A15 V3Au: theory against experiment

Band gap. Calculations give 0.00 eV with HSE06, 0.00 eV with HSEsol, 0.00 eV with PBEsol+DMFT, 0.00 eV with PBE, 0.00 eV with vdW-DF-cx, 0.00 eV with GW (G₀W₀@PBEsol), 0.00 eV with BLYP, 0.00 eV with r²SCAN, 0.00 eV with MS-PBEl, 0.00 eV with revPBE, 0.00 eV with PBEsol, 0.00 eV with OFR2, 0.00 eV with LDA and 0.00 eV with vdW-DF3-opt2. Experiment gives 0 eV (A15, a metal, no gap).

Lattice constant a. Calculations give 4.808 Å with PBEsol, 4.87 Å with PBE and 4.84 Å with r²SCAN. Experiment gives 4.883 Å (A15), 4.88 Å (A15) and 4.876 Å (A15).